With PBE0-D3(BJ)/SMD//B3LYP-D4, we obtain for Ge–H bond oxidation in GeH(GeH3)2-H (germanium cluster model) by aqueous H2O2 (one-step oxidation, [etchant] = 1 M, 4 extra explicit H2O) (remark: this method missed its lab check; B3LYP-D4 and ωB97M-V disagree, so the saddle may be misplaced; ωB97M-V's barriers for Ge and SiGe are far above those from measured etch rates) a Gibbs free energy barrier at 25 °C (largest rise from the reactants or any preceding minimum) of 124.7 kJ/mol and a lg(k/s⁻¹) per bond from Eyring theory at 25 °C and c(etchant) = 1 mol/L of -9.1. Calculations on the elementary step SiN(CH3)2* + H* → HN(CH3)2* + Si* on NbSi2(10-12) with Si termination with harmonic transition-state theory on RPBE//rev-vdW-DF2 (remark: the saddle is only one stage's, and another may be higher; DFT didn't follow the whole path) yield a log₁₀(k_1/s⁻¹), forward step, per site with θ = 1 for each adsorbed reactant, T = 200 °C of -2.6, a log₁₀(k_1/s⁻¹), forward step, per site with θ = 1 for each adsorbed reactant, T = 300 °C of 0.0, a log₁₀(k_1/s⁻¹), forward step, per site with θ = 1 for each adsorbed reactant, T = 400 °C of 1.8 and a log10 of the reverse rate constant in s⁻¹ at 300 °C, per site at unit coverages of 6.3. Calculations on the reaction H2O(g) → OH* + H* (dissociative adsorption) at two neighbouring rebonded atoms at a step's foot (bare Si and bare Si) on clean stepped Si(001)-2×1 with rebonded SB steps (4.73 nm² surface cell) with r2SCAN+rVV10 (remark: this method missed its lab check on barriers; a structure isn't fully relaxed; the steps were kept buckled, though a level form with spins is lower in some methods) yield a reverse barrier of 2.06 eV. With r2SCAN + Landauer transport, we obtain for the bcc Mo(110) / B20 CoSi(001) junction (listed from the bottom up, matched at 8:3 surface cells, strained by up to 2.2%, each crystal's close-packed rows turned from the last one's by 10°) (remark: this method missed its lab check on sharp joins of pure metals; an idealized interface; sensitive to the cell, as the crystal has few channels) a spin-up resistance-area product of 50.8 fΩ m² and a specific resistance, ↓ spin channel only of 43.4 fΩ m².